First-principles data

| Compound | Symmetry | Case | Method | Remark | ΔH$_{f}$ [eV/atom] |
|---|---|---|---|---|---|
| GaAlCoIr$_{2}$FeMn$_{2}$ | Pmm2, no. 25 | 1/1 superlattice | LDA | doubtful: it includes the strain energy of another functional's geometry | -0.20 |
| BiInSe$_{2}$ | R$\bar{3}$m, no. 166 | - | N12 | - | -0.32 |
| InHfSc$_{2}$ | P4/mmm, no. 123 | - | LDA | doubtful: it includes the strain energy of another functional's geometry | -0.24 |
| PbPt$_{5}$ | Cmmm, no. 65 | - | r2SCAN | - | -0.03 |
| TiPt4 | R-3m | - | r²SCAN+rVV10 | doubtful: it includes the strain energy of another functional's geometry | -0.38 |
| MoHf$_{4}$ | C2/m, no. 12 | - | BEEF-vdW | doubtful: it includes the strain energy of another functional's geometry | 0.03 |
| BaSrFe2Co2P4 | C222 | 1 + 1 superlattice | HSE06 | - | -0.52 |
| Ag2InGaO4 | P2/m | 1 + 1 superlattice | PBEsol+D3 | doubtful: it includes the strain energy of another functional's geometry | -1.22 |
| PrFeGe2 | Cmcm | - | PBEsol | - | -0.58 |
| Co2CuPtNi2Si6 | Pm | 1 + 1 superlattice | PET-OMat-S (machine-learned potential) | - | -0.30 |
| Cu$_{2}$LaCaSi$_{4}$ | Amm2, no. 38 | - | WC | doubtful: it includes the strain energy of another functional's geometry | -0.53 |
| Mg$_{2}$ZnTi | P4/mmm, no. 123 | - | HSE06 | - | 0.08 |